When LiBaCl3 (Pm-3m) is calculated with PBE+D4, the mean atomic volume is 23 Å^3/atom. When Ti$_4$Pt$_3$NiSi$_8$ (Pm) (+2% [001] uniaxial strain) is calculated with GGA-PBE, the longest Pt–X distance (X = first-shell neighbor) is 2.938 Å and the mean transverse normal strain is -0.703 %. We ran PET-OMAD-S (machine-learned potential) on Sn$_2$SiGe$_3$ (P3m1) ((0001) plane strained biaxially by +0.75%) and found that its strain energy E$_s$ is 1.087 meV/atom and its average in-plane stress (σ$_{xx}$ + σ$_{yy}$)/2 (tensile > 0) is 0.878 GPa. When a two-dimensional crystal of MgCdCl4 (biaxial strain ε_∥ = +3.2%) is calculated with PET-MAD-S 1.6+D3(BJ) (machine-learned potential), the strain energy E$_s$ is 11.26 meV/atom and the mean in-plane 2D stress (positive = tensile) is 1.312 N/m.